According to r²SCAN+rVV10, BCl3 on am-Al2O3 with a surface OH concentration of 7.2×10¹⁴ cm⁻² (coverage 0.90 per nm², intact) (remark: one small patch, and a learned potential made the glass; the surface is metastable, as it has a lower form; a bond of the surface opens) has a shortest B_ads–O_surf bond distance of 1.49 Å, a shortest H···Cl hydrogen-bond distance (surface O-H donor) of 2.42 Å and a largest B-Cl bond length change, adsorbed minus free molecule of 0.147 Å.
At the r²SCAN+rVV10 level, BF3 on rutile-phase SnO2(110) bearing 4.7 singly coordinated OH and 4.7 bridging OH per nm² (coverage 0.78 per nm², intact) (remark: a bond of the surface opens) shows a shortest B_ads–O_surf bond distance of 1.49 Å, a shortest H···F hydrogen-bond distance (surface O-H donor) of 1.63 Å and a largest B-F bond length change, adsorbed minus free molecule of 0.125 Å.
At the vdW-DF2 level, BF3 on Ir(111) bearing a (2×2) quarter layer of O at fcc sites (coverage 0.98 per nm², intact) (remark: a bond of the surface opens) shows a shortest B_ads–O_surf bond distance of 1.51 Å.
According to r²SCAN+rVV10, BCl3 adsorbed on hydroxylated β-Ga2O3(010), with 5.8 terminal OH and 5.8 bridging OH per nm² (coverage 0.73 per nm², intact) (remark: a bond of the surface opens) has a shortest B_ads–O_surf bond distance of 1.40 Å, a shortest H···Cl hydrogen-bond distance (surface O-H donor) of 1.98 Å and a largest B-Cl bond length change, adsorbed minus free molecule of 0.174 Å.
According to rev-vdW-DF2, BMe3 adsorbed on Ru(0001), with a quarter layer of O in hcp hollows (2×2) (coverage 0.99 per nm², intact) has a shortest B_ads–O_surf bond distance of 1.64 Å.
According to r²SCAN+rVV10, BF3 adsorbed on β-Si3N4(0001) with 6.0 OH and 6.0 NH per nm² (coverage 0.67 per nm², intact) (remark: the surface is metastable, as it has a lower form; a bond of the surface opens) has a shortest B_ads–O_surf bond distance of 1.49 Å, a shortest H···F hydrogen-bond distance (surface N-H donor) of 2.10 Å and a largest B-F bond length change, adsorbed minus free molecule of 0.115 Å.